4H-carborundum, Mn_Si center, 4H polytype, charge 0, spin 3/2, on the hexagonal site of Si, about C3v symmetry, nucleus: Si with 4 C at 1.88 to 1.89 Å, 3.09 Å from the atom with the most spin, mean of 6 alike / r2SCAN on HSE06 geometries (remark: may be spin-contaminated) / atomic spin population (Voronoi partitioning) 0.012 electrons